First-principles data

AuEuGeZn2 (space group Fmm2) was studied in r2SCAN meta-GGA, where its bulk modulus equals 79 GPa.

Within r2SCAN meta-GGA, InMg2Nb (space group P4/mmm) is found to have a density of states within about 0.4 eV of the Fermi level of 0.361 states/eV per atom.

UCo5Si3 (space group P4/mmm) was studied in rev-vdW-DF2, where its density of states within about 0.4 eV of the Fermi level equals 1.472 states/eV per atom, its spin polarisation near the Fermi level equals 29.35 % and its largest spin moment on one atom equals 1.524 μB.

Within r2SCAN meta-GGA, AgCaGa4 (space group C2/m) is found to have a formation energy of -0.26 eV/atom.

Within r2SCAN+rVV10, a sheet of W2SeTe3 (space group P21/m) (1 layer) (remark: doubtful) is found to have an ionization energy of 5.10 eV.

A neutral Nb vacancy defect (next to 10 Nb and 4 Ti) in Mo3Nb2Ti (space group Cmm2) (24-atom host supercell, chemical potentials taken from the elemental phases) was studied in PET-OMat-S (machine-learned potential), where its formation energy equals 2.58 eV.

Within r2SCAN+D3(BJ)-ATM, a neutral Hf vacancy in La2HfZrO7 (space group Imma) (44-atom cell) is found to have a net spin moment of the cell of 4 μB and a largest spin moment on one atom of 0.699 μB.

Within HSE06 hybrid DFT, Cd substituting for Cu in CaCuAs (space group P31m) (1 in 9) (remark: doubtful: it includes the strain energy of another functional's geometry) is found to have a substitution energy of 0.95 eV.

Within DFT (PBEsol), a neutral Fr vacancy in FrCu3S2 (space group P-3m1) (36-atom cell) is found to have a calculated widest gap near the Fermi level of 1.676 eV and a calculated gap between filled and empty levels of 0.000 eV.

Within r2SCAN+D3(BJ), Hf2SSe2Te (space group Pm) is found to have a volume of 26.3 Å³/atom.

Co3IrSi2 (space group Pmc21) was studied in MACE-MPA-0 (machine-learned potential), where its volume equals 11.6 Å³/atom.

A Te-on-S substitution (site 1 of 3) in AlBeLa3S7 (space group P63) (1 out of 28) was studied in DD-RSH-CAM, where its calculated widest gap near the Fermi level equals 3.053 eV and its calculated gap between filled and empty levels equals 3.053 eV.

Within mBEEF, ordered In0.4Al0.6As (space group Cm) is found to have a mean electron effective mass of 0.09 m_e.

A P-on-S substitution (site 4 of 6) in HfS3SeSn (space group P3m1) (1 out of 18) was studied in HSE06+D3(BJ) (remark: doubtful), where its calculated widest gap near the Fermi level equals 0.763 eV.

A Be-on-Al substitution (site 1 of 2) in D022 niobium trialuminide (doped with 6.67% beryllium) was studied in PBEsol+DMFT, where its largest lasting moment of a d shell in the paramagnet equals 0.115 μB and its largest instantaneous moment of a d shell equals 1.712 μB.

Within r2SCAN meta-GGA, a neutral O vacancy (site 4 of 4) in MgZrTa2O8 (space group P2) (24-atom cell) is found to have a mean outward shift of the defect site's first shell of neighbours of 0.057 Å and a largest shift of a host atom of 0.158 Å.

a (001)-oriented pyrite-type iron ditelluride surface (12.4 Å thin film) was studied in HSE06 hybrid DFT (remark: doubtful: this k-mesh is coarse for a metal), where its ionization energy equals 5.63 eV.

Within SG4, a (010)-oriented Ir3MgY3Zn2 surface (space group Amm2) (18.3 Å thin film) (remark: doubtful: it includes the strain energy of another functional's geometry) is found to have a surface energy of 1.59 J/m2.

A (001)-oriented slab of Pd8PtSn2 (~12 Å thick, indexed on the ordered crystal's axes) was studied in DFT (PBEsol), where its density of states within about 0.2 eV of the Fermi level equals 0.637 states/eV per atom.

Within r2SCAN+D3(BJ)-ATM, Ge6Mg5O24Zn7 (space group P1) (remark: doubtful: it includes the strain energy of another functional's geometry) is found to have a formation energy of -2.08 eV/atom.

Within DFT-LDA, the (11-20) surface of SrCoNi2 (space group R-3m) (8.0 Å film) is found to have a work function of 3.34 eV.

Co4Pd3 (space group P3m1) was studied in r2SCAN+rVV10, where its density of states within about 0.4 eV of the Fermi level equals 0.847 states/eV per atom, its spin polarisation near the Fermi level equals -67.30 % and its largest spin moment on one atom equals 2.178 μB.

Al2Ba3GaIr3Sr3 (space group Cm) was studied in DFT-LDA, where its calculated band gap equals 0.00 eV.

A sheet of ZnPS3 was studied in DFT-LDA, where its ionization energy equals 6.44 eV.